{"formula": "Th2NiP2", "sg": "P63/mmc", "case": "(10-12) surface, no spin", "xc": "r2SCAN meta-GGA", "surface energy per unit area [J m⁻²]": 1.48}
{"formula": "Pd6Si", "sg": "Cmcm", "case": "(011) surface", "xc": "r2SCAN meta-GGA", "remark": "perhaps lowered by a distortion", "surface energy per unit area [J m⁻²]": 1.57}
{"formula": "AgZnGaS3", "sg": "I-42d", "case": "(110) surface", "xc": "r2SCAN+rVV10", "ionisation potential from a semi-local functional [eV]": 6.08, "semilocal EA [eV]": 4.38}
{"formula": "Zr5Si2Bi2", "sg": "Cmce", "xc": "r2SCAN meta-GGA", "heat of formation [eV/atom]": -0.75}
{"formula": "Cd4BeTe5", "sg": "I-4", "xc": "DD-RSH-CAM with spin-orbit coupling", "calculated band-gap energy [eV]": 1.98}
{"formula": "ordered Sn0.25Ge0.5Si0.25", "sg": "I-42d", "xc": "HSE06 hybrid DFT", "heat of formation [eV/atom]": 0.04}
{"formula": "TiCu2", "sg": "Cmcm", "case": "compare: mixture", "xc": "RPBE", "GGA-RPBE atomic volume [A^3/atom]": 13.94, "formation energy computed using the RPBE functional [eV/atom]": -0.111, "maximum atomic moment m_max at the RPBE level [μ_B]": 0.49}
{"formula": "Li2In2GeSe6(110) surface", "sg": "Cc", "xc": "r2SCAN meta-GGA", "surface energy per unit area [J m⁻²]": 0.27}
{"formula": "CaCu5-type lanthanum pentanickel(11-21) surface", "xc": "r2SCAN meta-GGA", "surface energy per unit area [J m⁻²]": 1.81}
{"formula": "ilmenite-type zinc tin trioxide", "xc": "HSE06 with spin-orbit coupling where it matters, over all directions", "conduction-band effective mass [mₑ]": 0.25}
{"formula": "fergusonite LaNbO4", "sg": "C2/c", "case": "(24-1) surface", "xc": "r2SCAN meta-GGA", "surface energy per unit area [J m⁻²]": 1.01}
{"formula": "La2NiSn4", "sg": "Amm2", "case": "(001) surface, no spin", "xc": "r2SCAN meta-GGA", "surface energy per unit area [J m⁻²]": 1.01}